Calculated properties

## monoclinic HfO2 [P21/c], As on O's site, threefold O site, charge +5, As relaxed off the site, like an interstitial beside a vacancy, no free-carrier scattering, averaged over directions
HSE06 (partly with r2SCAN force constants) + T-matrix and Boltzmann transport results
remark: the same calculation in r2SCAN missed its lab check on dopants that give free carriers; the defect's scattering is probably a little low; the host's anharmonic force constants fit less well than usual
threshold defect concentration (lowering the lattice thermal conductivity at 300 K by 10%): 1.5e+19 cm⁻³
threshold defect concentration (lowering the lattice thermal conductivity at 300 K by 50%): 2.4e+20 cm⁻³

## gallium nitride, Ni_i center, neutral defect, directionally averaged
PBEsol (partly with r2SCAN force constants) + T-matrix and Boltzmann transport results
remark: the same calculation in r2SCAN missed its lab check; rough, as an atom is too loosely held to be harmonic
threshold defect concentration (lowering the lattice thermal conductivity at 300 K by 10%): 3.5e+18 cm⁻³
threshold defect concentration (lowering the lattice thermal conductivity at 300 K by 50%): 4.2e+19 cm⁻³

## zinc-blende aluminum phosphide, Ta_Al center, charge state +2, free-carrier scattering neglected
HSE06 (partly with r2SCAN force constants) + T-matrix and Boltzmann transport results
remark: the same calculation in r2SCAN missed its lab check on dopants that give free carriers; the defect's scattering is probably a little low; from a small supercell, whose images affect the defect strongly
threshold defect concentration (lowering the lattice thermal conductivity at 300 K by 10%): 1.3e+18 cm⁻³
threshold defect concentration (lowering the lattice thermal conductivity at 300 K by 50%): 3.1e+19 cm⁻³

## zinc telluride, Ga_Zn center, charge state +1, free-carrier scattering neglected
r2SCAN + T-matrix and Boltzmann transport results
remark: this method missed its lab check on dopants that give free carriers; the defect's scattering is probably a little low
threshold defect concentration (lowering the lattice thermal conductivity at 300 K by 10%): 2.1e+20 cm⁻³

## zinc-blende silicon carbide, W_Si center, uncharged, 2 unpaired e⁻
PBEsol (partly with r2SCAN force constants) + T-matrix and Boltzmann transport results
remark: the same calculation in r2SCAN missed its lab check; leaves out scattering by the defect's spin or reorientation; from a small supercell, whose images affect the defect strongly; the force constants are rough; sensitive to a small gap between the defect's levels
threshold defect concentration (lowering the lattice thermal conductivity at 300 K by 10%): 2.4e+18 cm⁻³
threshold defect concentration (lowering the lattice thermal conductivity at 300 K by 50%): 4e+19 cm⁻³

## zinc-blende GeSi [F-43m, cubic], Au_Si center, ordered host, defect in charge state +1, excluding free-carrier scattering
r2SCAN + T-matrix and Boltzmann transport results
remark: this method missed its lab check on dopants that give free carriers; rough, as its electronic state depends on the k-points; the real, disordered material conducts heat much less well; sensitive to a small gap between the defect's levels
threshold defect concentration (lowering the lattice thermal conductivity at 300 K by 10%): 2.2e+17 cm⁻³
threshold defect concentration (lowering the lattice thermal conductivity at 300 K by 50%): 6.8e+18 cm⁻³

## beta-Si3N4 [P63/m], interstitial P, charge +2, 1 unpaired electron, no free-carrier scattering, averaged over directions
r2SCAN + T-matrix and Boltzmann transport results
remark: this method missed its lab check on dopants that give free carriers; the defect's scattering is probably a little low; leaves out scattering by the defect's spin or reorientation; this method makes the pure crystal's conductivity far too high; a defect's relative effect may be much too large
threshold defect concentration (lowering the lattice thermal conductivity at 300 K by 10%): 7e+18 cm⁻³
threshold defect concentration (lowering the lattice thermal conductivity at 300 K by 50%): 1e+20 cm⁻³

## aluminum nitride, Ni_i center, +1 charge state with 1 unpaired spin, without phonon-carrier scattering, isotropic average
HSE06 (partly with r2SCAN force constants) + T-matrix and Boltzmann transport results
remark: the same calculation in r2SCAN missed its lab check on dopants that give free carriers; the defect's scattering is probably a little low; leaves out scattering by the defect's spin or reorientation
threshold defect concentration (lowering the lattice thermal conductivity at 300 K by 10%): 2.3e+18 cm⁻³
threshold defect concentration (lowering the lattice thermal conductivity at 300 K by 50%): 4e+19 cm⁻³

## alpha-gallium oxide, Mg_Ga center, charge state +1, free-carrier scattering neglected, directionally averaged
HSE06 (partly with r2SCAN force constants) + T-matrix and Boltzmann transport results
remark: the same calculation in r2SCAN missed its lab check on dopants that give free carriers; the defect's scattering is probably a little low
threshold defect concentration (lowering the lattice thermal conductivity at 300 K by 10%): 6.5e+19 cm⁻³
threshold defect concentration (lowering the lattice thermal conductivity at 300 K by 50%): 9.9e+20 cm⁻³

## aluminum antimonide, Cl_Sb center, neutral, Cl relaxed off-center, resembling a vacancy-interstitial pair
r2SCAN + T-matrix and Boltzmann transport results
remark: this method missed its lab check
threshold defect concentration (lowering the lattice thermal conductivity at 300 K by 10%): 1.8e+18 cm⁻³
threshold defect concentration (lowering the lattice thermal conductivity at 300 K by 50%): 2.4e+19 cm⁻³

## indium gallium zinc oxide [R3m, rhombohedral], Br_O center, ordered model, O site with 1 Ga and 3 Zn neighbors, q = +1, without phonon-carrier scattering, isotropic average
r2SCAN + T-matrix and Boltzmann transport results
remark: this method missed its lab check on dopants that give free carriers; the defect's scattering is probably a little low; the real, disordered material conducts heat much less well
threshold defect concentration (lowering the lattice thermal conductivity at 300 K by 10%): 2.4e+19 cm⁻³
threshold defect concentration (lowering the lattice thermal conductivity at 300 K by 50%): 7.9e+20 cm⁻³